Simulation summary

[r²SCAN+rVV10] C18H14N8 in P-1: nearest neighbours (C–H) = 1.08 Å, nearest neighbours (C–N) = 1.33 Å, nearest neighbours (N–N) = 1.36 Å, nearest neighbours (C–C) = 1.37 Å
[DFT (r2SCAN)] La3CoSn2 in Pnma: nearest neighbours (Co–Sn) = 2.71 Å, nearest neighbours (La–Co) = 3.06 Å
[r²SCAN+rVV10] RaAl₂(CO₃)₂(OH)₄·3H₂O in P1̄: nearest neighbours (H–O) = 0.97 Å, nearest neighbours (C–O) = 1.27 Å, nearest neighbours (Al–O) = 1.85 Å, nearest neighbours (Ra–O) = 2.81 Å
[r²SCAN+rVV10] C13H10N2O4 in P-1: nearest neighbours (C–H) = 1.08 Å, nearest neighbours (O–N) = 1.23 Å, nearest neighbours (C–C) = 1.38 Å